Simulation summary

Compound	Symmetry	Method	Remark	Formation energy per atom [eV per atom]
TaMoN2	No. 31	HSE06	doubtful: it includes the strain energy of another functional's geometry	-0.44
CsRbLi4Cl6	No. 12	PBEsol+D3(BJ)	doubtful: it includes the strain energy of another functional's geometry	-2.03
HfZrCGe	No. 187	rev-vdW-DF2	-	-0.90
In4GeBi2S	I-42m	r²SCAN+D3(BJ)-ATM	-	-0.15